Calculated properties

Within MACE-MPA-0 (machine-learned potential), a neutral missing Ga atom (v_Ga) in In2GaAlO4 (P-3m1) (32-atom cell, from the pure elements) is found to have an E_f of 5.94 eV.

Within HSE06, a neutral missing Zn atom (v_Zn) in ZnSnS3 (R3c) (30-atom cell) (remark: doubtful) is found to have a computed widest DOS gap near the Fermi level EF of 0.623 eV, a net spin magnetic moment per cell of 1.997 μB and a largest local magnetic moment (spin contribution) of 0.226 μB.

The (100) surface of monoclinic GaAlO3 (C2/m) (5.9 Å film) was studied in LDA (remark: doubtful: it includes the strain energy of another functional's geometry), where its specific surface energy equals 0.84 J m⁻².

The (100) surface of ε-Ti2N (P42/mnm) (7.4 Å film) was studied in PBE, where its specific surface energy equals 2.70 J m⁻².

Within HSE06@PBE, a (0 0 1) slab of KO4Br (I4_1/a) (13.0 Å film) is found to have a computed electronic band gap of 5.20 eV.

Within PBEsol, a neutral missing Al atom (v_Al) (next to 3 Cd and 1 Pt) in NiPtCd2Al8 (P2/m) (24-atom cell) is found to have a mean radial displacement of the defect's first coordination shell (positive outward) of -0.448 Å and a maximum host-atom displacement of 1.988 Å.

Within r2SCAN+D3(BJ), a Sb dopant on a Mg site (Sb_Mg) (site 3 of 3) in CdMg5Te6 (C2) (1 in 15) (remark: doubtful: it includes the strain energy of another functional's geometry) is found to have a ΔE_sub of 2.78 eV.

A (1 0 0) slab of rutile vanadium(IV) oxide (11.5 Å film) was studied in PBE, where its vacuum work function equals 5.82 eV. When VO2 (P21/c) is measured, the work function is 4.81 eV.